DFT results

Cu2Ti4SbP5 [Fmm2] / r2SCAN / electronic density of states near the Fermi level (within about 0.4 eV): 0.524 states/eV per atom / highest Γ-point phonon frequency of the simulation cell: 345.6 cm⁻¹
AgRhCa2N [P4/mmm, #123] / SOGGA11 / electronic density of states near the Fermi level (within about 0.4 eV): 0.397 states/eV per atom
GaAl2N2P [Cm] / r2SCAN / electronic density of states near the Fermi level (within about 0.4 eV): 0.065 states/eV per atom / highest Γ-point phonon frequency of the simulation cell: 723.8 cm⁻¹
PdNi5Hf3Mg3 [Cmm2, #35] / optB88-vdW / electronic density of states near the Fermi level (within about 0.4 eV): 0.612 states/eV per atom
Al4Cd3ZnMg4 [P-43m, #215] / PBEsol / electronic density of states near the Fermi level (within about 0.4 eV): 0.361 states/eV per atom
Zn2Sn2AsBi3 [C2, #5] / PBEsol / electronic density of states near the Fermi level (within about 0.4 eV): 0.121 states/eV per atom / highest Γ-point phonon frequency of the simulation cell: 228.6 cm⁻¹
TiTaSe [P4/nmm] / LDA / electronic density of states near the Fermi level (within about 0.4 eV): 0.624 states/eV per atom
Cu8Ge [I4/mmm, #139] / r²SCAN+D3(BJ) / electronic density of states near the Fermi level (within about 0.4 eV): 0.280 states/eV per atom
Pb2Mn3Sc [P-3m1, #164] / TM (remark: not the ground state) / electronic density of states near the Fermi level (within about 0.4 eV): 0.760 states/eV per atom / spin polarization around the Fermi energy: -5.06 % / largest single-site spin moment (m_max): 2.560 μB
Sr3AlO [Pm-3m] / r2SCAN / electronic density of states near the Fermi level (within about 0.4 eV): 0.658 states/eV per atom
Ru2Mo3Cr [R-3m, #166] / HSE06 / electronic density of states near the Fermi level (within about 0.4 eV): 0.538 states/eV per atom / GH: 121.3 GPa / modulus of elasticity (Hill average): 317.9 GPa / highest Γ-point phonon frequency of the simulation cell: 396.8 cm⁻¹ / alloy formation enthalpy from the Fd-3m parent compounds Cr2Ru and Mo2Ru: 6.043 meV per atom / Poisson's ratio (Voigt–Reuss–Hill average): 0.310
TaRu [Pmmn], on the lattice of MoRu / HSEsol / electronic density of states near the Fermi level (within about 0.4 eV): 0.846 states/eV per atom
Nb2VAl3 [C2/m] / PBEsol / electronic density of states near the Fermi level (within about 0.4 eV): 0.591 states/eV per atom / GH: 69.73 GPa / modulus of elasticity (Hill average): 181.8 GPa / highest Γ-point phonon frequency of the simulation cell: 330.6 cm⁻¹ / Poisson's ratio (Voigt–Reuss–Hill average): 0.303 / speed of sound (longitudinal, polycrystalline): 6.617 km/s
Cu3SrBaO5 [Amm2, #38] / LDA / electronic density of states near the Fermi level (within about 0.4 eV): 0.300 states/eV per atom / alloy formation enthalpy from the Cmmm parent compounds Sr2Cu3O5 and Ba2Cu3O5: 14.99 meV per atom
Bi2SnAu3 [Fmmm, #69] / HISS / electronic density of states near the Fermi level (within about 0.4 eV): 0.377 states/eV per atom
SrCo2CuO4 [P4/mmm] / PBEsol / electronic density of states near the Fermi level (within about 0.4 eV): 0.800 states/eV per atom / spin polarization around the Fermi energy: -65.26 % / highest Γ-point phonon frequency of the simulation cell: 581.9 cm⁻¹ / largest single-site spin moment (m_max): 1.748 μB
AlGa3Sb2PN [Pm, #6] / WC / electronic density of states near the Fermi level (within about 0.4 eV): 0.128 states/eV per atom / alloy formation enthalpy from the Pmm2 parent compounds Ga3AlSb3N and Ga3AlP3N: 7.178 meV per atom
CaAuSb [F-43m, #216] / r2SCAN / electronic density of states near the Fermi level (within about 0.4 eV): 0.073 states/eV per atom / highest Γ-point phonon frequency of the simulation cell: 205.4 cm⁻¹
MgCu [P4/mmm] / LDA / electronic density of states near the Fermi level (within about 0.4 eV): 0.295 states/eV per atom / unscreened plasma energy averaged over polarisation directions: 8.635 eV / Drude plasma frequency for light polarized in the basal plane: 8.630 eV / ωp ∥ c: 8.645 eV / orientation-averaged ρλ product: 8.202 10⁻¹⁶ Ω m² / in-plane ρλ product: 8.196 10⁻¹⁶ Ω m²
Co4Zr3Ge4 [Immm, #71], -2.4% biaxial strain in the (001) plane / PBEsol / electronic density of states near the Fermi level (within about 0.4 eV): 0.689 states/eV per atom / strain energy: 19.59 meV per atom / half-trace of the in-plane stress tensor (compression negative): -9.500 GPa
4Hb-tantalum disulphide, -0.75% biaxial strain in the (11-20) plane / LDA / electronic density of states near the Fermi level (within about 0.4 eV): 0.525 states/eV per atom
Co4WMoHf6 [I4/mmm, #139] / r2SCAN / electronic density of states near the Fermi level (within about 0.4 eV): 0.801 states/eV per atom
Al6Zn4AgMg [C2/m, #12] / r2SCAN / electronic density of states near the Fermi level (within about 0.4 eV): 0.300 states/eV per atom / highest Γ-point phonon frequency of the simulation cell: 350.1 cm⁻¹ / alloy formation enthalpy from the Cmmm parent compounds MgZn2Al3 and AgZn2Al3: 0.166 meV per atom
Ni3CoZr8 [P422, #89] / LDA / electronic density of states near the Fermi level (within about 0.4 eV): 1.183 states/eV per atom